DFT results

When a Sc–F defect pair (Sc_{Si}–F_{i}) in 4H-silicon carbide (polytype: 4H, site: Si (k), charge: +1, electron spin: 1/2, symmetry: ~Cs) is calculated with HSE06 hybrid DFT, the net spin on all the C atoms is 0.86 electrons, the net spin on all the F atoms is 0.02 electrons, the net spin on all the Sc atoms is 0.09 electrons and the net spin on all the Si atoms is 0.03 electrons.

When substitutional Fe in carbon (C) (Fd-3m) (spin-1/2 defect with charge -1 in a roughly C_3v configuration) is calculated with HSE06 hybrid DFT, the net spin on all the C atoms is 0.31 electrons and the net spin on all the Fe atoms is 0.69 electrons.